Calculated properties

Task: estimate the HSE06 on r2SCAN geometries result for an In atom (bonded to 5 O; 3.64 Å from the defect) at interstitial H (charge +1; as a hydroxyl; nearest metals Zn at 2.3 Å, In at 2.5 Å, In at 2.6 Å, Ga at 2.8 Å and Zn at 3.0 Å) in glassy InGaZnO4 (remark: such values missed their lab check, which had only other elements; a learned potential made the glass).
Answer: quadrupole coupling constant C_Q of ¹¹⁵In 253 MHz